Q: What does DFT (r2SCAN) give for Li7FeTa8O24 in P1?
A: The average volume per atom is 10.4 A^3/atom.

Q: What does r2SCAN+rVV10 give for SnAs2 in Pa-3?
A: The average volume per atom is 23.8 A^3/atom.